Simulation summary

Compound; Symmetry; Case; Theory; Remark; Result
amorphous In-Ga-Zn oxide (In:Ga:Zn = 3:1:1); -; "O atom (bonded to 2 In and 1 Ga; 1.84 Å from the defect) at interstitial H (charge +1; as a hydroxyl; nearest metals Zn at 2.3 Å, In at 2.6 Å, In at 2.6 Å, In at 2.6 Å and In at 3.0 Å)"; DFT-r2SCAN; "not checked against measurements; a learned potential made the glass; the structure isn't a minimum in HSE06; includes a lasting rearrangement of the glass; without the cell's charged background, about 0.2 eV higher per unit of positive charge; with the core hole its sign may differ"; "O 1s BE shift (initial state only) vs. mean O BE of the defect-free film -0.07 eV; initial-state O 1s core-level binding energy shift relative to the same atom in the defect-free structure -0.05 eV"
Ru2Al3; I4/mmm; -; RPBE on rescaled r²SCAN geometries; not checked against measurements; bulk Sharvin conductance per unit area in the [1-1-1] direction at 300 K 0.322 ×10¹⁵ S/m²
amorphous indium zinc oxide with an atomic In:Zn ratio of 1:2; -; "O atom (bonded to 1 In and 3 Zn; 3.47 Å from the defect) at interstitial H (charge +1; as a hydroxyl; nearest metals Zn at 2.3 Å, Zn at 2.5 Å, In at 2.7 Å, In at 2.7 Å and In at 2.7 Å)"; LAK on r²SCAN geometries; "such values missed their lab check; a learned potential made the glass; the sign means little, as η is near 1"; ¹⁷O quadrupole coupling C_Q (eQV_zz/h) 2.39 MHz
amorphous In-Ga-Zn oxide (In:Ga:Zn = 2:1:1); -; "In atom (bonded to 6 O; 3.84 Å from the defect) at an O vacancy with one H 2.6 Å away (charge -1; as H on metal; the missing O was bonded to 3 In; the metals nearest to the vacant site are In at 1.7 Å, In at 1.8 Å, In at 2.3 Å, In at 3.1 Å and Ga at 3.4 Å)"; LAK on r²SCAN geometries; "such values missed their lab check, which had only other elements; a learned potential made the glass; it may ionize in a larger cell; metals trap two of the electrons, and in HSE06 such forms are almost never as stable as charge +1"; ¹¹⁵In nuclear quadrupole coupling constant (C_Q) 118 MHz
the reaction MoI4* → MoI3* + I* on Si-terminated Mo5Si3(110); -; -; RPBE//rev-vdW-DF2; this method puts whole depositions too far uphill; reaction energy for separately adsorbed reactants and products -2.15 eV
clean Si(111)-(2×2) adatom–rest-atom surface; -; "C atom (in C2H4O2; bonded to 3 H and C) of reacted acetic acid (inserted into a surface Si-Si bond), adsorbed at a surface density of 0.65 × 10¹⁴ per cm²"; HSE06 ΔSCF on r²SCAN+rVV10 geometries; "not checked against measurements; the real surface's full reconstruction is left out; other products may be lower"; C 1s binding energy shift relative to C bonded to 3 H and C in gas-phase AcOH -2.67 eV
ZrSi2 (zirconium disilicide); Cmcm; Fe dissolved, chemical potentials bounded by the elemental phases or spontaneous vacancy formation, competing compounds not considered; optB86b-vdW on r²SCAN geometries; not checked against measurements; "Q_int (equilibrium, Zr-rich, from the most stable site) 3.92 eV; Q_int (equilibrium, Si-rich, from the most stable site) 3.92 eV"
reaction Ni(cyclo[CCHCHCHCH])(Cp)* → Ni(Cp)* + cyclo[CCHCHCHCH]* on Ni-terminated δ-Ni2Si(100) (axes b < a < c); -; -; harmonic transition-state theory on RPBE//rev-vdW-DF2; an adsorbate's ring lies on the surface, and has nearly left its metal; "log10 kf(200 °C) in s⁻¹ 7.5; log10 kf(300 °C) in s⁻¹ 8.4; log10 kf(400 °C) in s⁻¹ 9.1"
amorphous gallium zinc oxide with an atomic Ga:Zn ratio of 5:1; -; "O atom (bonded to 3 Ga; 2.49 Å from the defect) at interstitial H (charge -1; as a hydroxyl; nearest metals Zn at 2.5 Å, Ga at 2.5 Å, Ga at 2.5 Å, Ga at 2.6 Å and Ga at 2.8 Å)"; DFT-r2SCAN; "such values missed their lab check; a learned potential made the glass; metals trap two of the electrons; includes a lasting rearrangement of the glass"; "¹⁷O quadrupole coupling C_Q (eQV_zz/h) 3.76 MHz; ηQ 0.23"
6-cation-layer (0001) free-standing slab of La2O3 in the hexagonal P-3m1 phase; -; p(2×2), bare surfaces, 1 Al_La per 53 Å² cell in the first subsurface cation layer, hkl on a = 3.9, b = 3.9, c = 6.1 Å; r²SCAN+rVV10; not checked against measurements; "average bond-vector distortion on doping, cation layer 1 counted from the dopant side 0.27 Å; average bond-vector distortion on doping, cation layer 2 counted from the dopant side 0.49 Å; average bond-vector distortion on doping, cation layer 3 counted from the dopant side 0.13 Å; average bond-vector distortion on doping, cation layer 4 counted from the dopant side 0.03 Å; average bond-vector distortion on doping, cation layer 5 counted from the dopant side 0.02 Å; average bond-vector distortion on doping, cation layer 6 counted from the dopant side 0.03 Å"
β-gallium oxide; -; Be_Ga–Va_Ga pair, charge -1, spin 1/2, on the Ga site with 4 O at a mean 1.84 Å and the Ga site with 6 O at a mean 2.00 Å, about C1 symmetry, nucleus: O with 1 O at 1.30 Å and 1 Ga at 2.20 Å, with the most spin; r²SCAN on HSE06 geometries; "this charge is never the stable one; the ground state is unsure; in a test radical the isotropic part was over 25% off the all-electron value"; "Fermi contact hyperfine coupling a_iso of ¹⁷O -69.3 MHz; ¹⁷O anisotropic hfi parameter (A∥ − a)/2 -86.9 MHz"
gas-phase dissociative electron attachment e⁻ + MnCp(CO)(CNMe) → MnCp(CO) + CNMe⁻ (as loosely held pieces); -; CNMe: methyl isocyanide; B2GP-PLYP-D3(BJ)//ωB97X-D3(BJ); "not checked against measurements; a ground state's spin is unsure; spin-contaminated"; thermodynamic threshold (T = 0 K) 1.47 eV